compound; system; functional; remark; minimum bond distance r_min(Zn–F) [angstrom]; maximum bond distance r_max(Zn–F) [angstrom]; zinc–oxygen bond length [angstrom]; bond length between surface Zn and adsorbate Cl [angstrom]
fluorinated ZnO(10-10) surface of wurtzite, 11.9 F per nm²; "surface Zn atom (bonded to 3 F and O, and to Cl of the adsorbate; 1.3 Å below the adsorbate-free surface's top heavy atom) beside intact adsorbed MoO2Cl2, coverage 0.75 × 10¹⁴ cm⁻²"; r2SCAN+rVV10; "the surface is metastable, as it has a lower form; partly dissociated, with a bond stretched by over 18%; at best metastable, as a reacted form is lower; a bond of the surface opens"; 1.94; 2.11; 2.10; 2.36